compound, symmetry, case, theory, remark, result
NiTi₂Te₄, P2/c, -, r2SCAN meta-GGA, -, density 6.74 g/cm³; ΔE vs. competing phases 95 meV/atom; cohesive energy E_c 3.94 eV/atom; density of states at the Fermi level 0.43 per eV per atom
Sc2W3N6, Cm, -, r2SCAN meta-GGA, -, density 10.04 g/cm³; cohesive energy E_c 6.78 eV/atom
Lu₂Sn₂O₇ (lutetium stannate), Fd3̄m, (111) surface plane, r²SCAN+U, may be polar, surface energy per unit area 1.56 J/m²
In₄TiS₄, P2₁/c, -, r²SCAN+rVV10, -, enthalpy of formation -0.70 eV/atom
NiO₂ (nickel(IV) oxide), Pnnm, -, r2SCAN meta-GGA, -, volume per atom 8.6 Å³ per atom
AlNb2N3, P63/mmc, (10-10) surface, r2SCAN meta-GGA, -, E_vac − E_F 3.70 eV
Mg3WN4, I-43m, -, r2SCAN meta-GGA, -, bulk elastic modulus 182 GPa
CsPd2S3, R-3m, -, r²SCAN+rVV10, -, volume per atom 24.8 Å³ per atom
Ni₃InC, P6₃/mmc, -, r2SCAN meta-GGA, -, computed bandgap energy 0.00 eV
TaCoGe, F4̄3m, Hᵢ center, r2SCAN meta-GGA, -, change in total magnetization of the cell upon insertion of one H atom 0.00 μB
CoAlO₃, R3̄, -, r2SCAN meta-GGA, -, volume per atom 8.5 Å³ per atom
(102)-oriented LiCuGaAlS₄ surface, I4̄, -, r²SCAN+rVV10, -, surface energy per unit area 0.81 J/m²
Bi₁₂AlO₂₀, I23, -, r2SCAN meta-GGA, -, density 9.19 g/cm³; ΔE vs. competing phases 31 meV/atom; cohesive energy E_c 4.06 eV/atom; density of states at the Fermi level 0.38 per eV per atom
Cs₂CaCl₄, P2₁/c, spin polarization neglected, r2SCAN meta-GGA, -, density 2.78 g/cm³; cohesive energy E_c 3.66 eV/atom
Ba₄PbMo₅O₁₀F₂₀, P1, -, "derived from HSE06, and from the study of self-trapping (r²SCAN, with the carrier's self-interaction removed), with any spin-orbit correction", -, "computed conduction band minimum relative to the small hole polaron level, with any spin-orbit correction to E_g 1.58 eV"
Y2AlCr2F15, R-3, -, r2SCAN meta-GGA, the magnetic order is undecided, net magnetization 0.00 μB per atom
TaVO₅, Cmcm, -, GW (G0W0@r²SCAN), -, computed bandgap energy 4.15 eV
La₂Ru₃Al, R3̄m, -, revTPSS, -, enthalpy of formation -0.25 eV/atom
TiMoN₂, Pmmn, -, r2SCAN meta-GGA, -, density 7.39 g/cm³; ΔE vs. competing phases 51 meV/atom; cohesive energy E_c 6.17 eV/atom; density of states at the Fermi level 0.17 per eV per atom
CsIr2B2, I4/mmm, -, r²SCAN+rVV10, -, density 9.86 g/cm³; ΔE vs. competing phases 551 meV/atom; cohesive energy E_c 5.42 eV/atom; density of states at the Fermi level 0.31 per eV per atom
TiNi₁₄Si, Amm2, -, r2SCAN meta-GGA, -, volume per atom 10.8 Å³ per atom
Ba35GdGe16O4, P4/m, -, r2SCAN meta-GGA, -, density 5.11 g/cm³; ΔE vs. competing phases 45 meV/atom; cohesive energy E_c 3.58 eV/atom
ordered Ge₀.₅Si₂.₅N₄, Cc, -, r2SCAN meta-GGA, -, net magnetization 0.00 μB per atom
InAlO3, P63/mmc, neutral O vacancy, r2SCAN meta-GGA, -, change in net spin moment caused by a single vacancy 0.00 μB